crystal	case	functional	remark	s-channel spin population in the atom's projector augmented-wave sphere [electrons]	atomic p spin population (PAW sphere) [electrons]
amorphous In-Ga-Zn oxide (In:Ga:Zn = 4:2:3)	O atom (neighbours Ga at 1.90 Å (which has 4 O), Zn at 1.95 Å (4 O), In at 2.13 Å (4 O); 2.39 Å from the defect) at an O vacancy with one H 3.1 Å away (charge 0; as H on metal; the missing O was bonded to 1 In, 1 Ga and 2 Zn; the metals nearest to the vacant site are Zn at 1.9 Å, In at 2.2 Å, In at 2.4 Å, Ga at 2.7 Å and Ga at 3.4 Å)	r²SCAN	a learned potential made the glass; it may ionize in a larger cell; this form is never the stable one in HSE06	0.004	0.040